Simulation summary

Crystal	Symmetry	System	Functional	Remark	Result	experiment
Mg3CdZn4O8	P3m1	neutral Mg vacancy (site 1 of 3), 48-atom cell	r2SCAN	-	average outward displacement of the defect's nearest neighbors 0.391 Å; displacement d_max of the most displaced host atom 0.573 Å	-
ilmenite-type ZnSnO3	R-3	(11-20) surface, 10.6 Å film	PBEsol	doubtful: the cell isn't fully relaxed	γ_surf 1.26 J/m²	-
2H-tungsten ditelluride	-	Ca replacing W, 1/8 substitution	r2SCAN+rVV10	-	ΔE_sub 0.07 eV	-
Ga2LaSc	P4/mmm	Hf replacing La, 1/8 substitution	r2SCAN	-	lattice constant a 3.524 Å; unit cell dimension c 7.070 Å; average of the 14 shortest interatomic distances from the doping site 3.285 Å; relative change in volume per atom -2.218 %	-
CsRb3Li2Sb2	Pm	-	vdW-DF-C09	-	calculated Eg 0.70 eV	-
Bi5Ca2In	I4/mmm	neutral Bi-site vacancy (next to 8 Bi and 4 Ca), relative to the pure elements, supercell of 32 atoms	PBEsol	-	energy of formation 0.42 eV	-
La2Rh2Zn	C2/c	-	PET-OMAD-S (machine-learned potential)	-	enthalpy of formation -0.73 eV per atom	-
ruthenium diselenide	C2/m	2D slab, 2 monolayers	r2SCAN+D3(BJ)	-	VBM depth below vacuum 5.06 eV	-
Zr2S3	R-3	neutral Zr vacancy (site 1 of 3), 40-atom cell, Zr-rich	vdW-DF3-opt1	doubtful: it includes the strain energy of another functional's geometry	energy of formation 2.43 eV	-
La3Se4	I-43d	Br replacing Se, 1/16 substitution	r2SCAN	-	ΔE_sub 0.90 eV	-
FeNi2Pd8	C2/m	-	r2SCAN	-	density ρ 10.97 g/cm^3; mean NN distance 2.637 Å; lattice constant a 13.64 Å; b lattice parameter 3.894 Å; unit cell dimension c 6.077 Å; lattice angle β of the conventional cell 106.1 °	-
Cu2HgSiS3Te	Cm	-	B1WC	-	calculated largest gap near EF 1.305 eV; calculated energy gap between occupied and unoccupied states 1.305 eV	-
FeScSi2Zr	C2/m	-	MACE-MPA-0 (machine-learned potential)	-	incompressibility 131 GPa	-
In2Se5	P1	-	HSE06+D3(BJ)	-	calculated largest gap near EF 1.921 eV; calculated energy gap between occupied and unoccupied states 1.921 eV	-
NbTaVW	F-43m	(1 1 0) facet, 11.2 Å thin film	HSE06	-	vacuum work function 4.81 eV	-
tungsten trioxide	P-421m	Re replacing W, 1/8 substitution	HISS	-	calculated largest gap near EF 2.277 eV; calculated energy gap between occupied and unoccupied states 0.000 eV	WO3 (P21/c): band gap 2.7 eV (n-type)